First-principles data

DFT-r2SCAN predicts that AlN (uniaxial strain ∥ [1-100]: +2.4%, transverse dimensions constant) has an E(ε) − E(0) of 7.251 meV/atom and a longitudinal stress in uniaxial tension (+) or compression (−) of 9.539 GPa.
DFT-r2SCAN predicts that rock salt ZrN (Fm-3m) (+2.4% equibiaxial strain in (001)) has an electrical resistivity at 300 K of 18 μΩ cm. Experimentally, unstrained ZrN (rock-salt, Fm-3m) has a resistivity of 13.6 μΩ cm (bulk, approximate).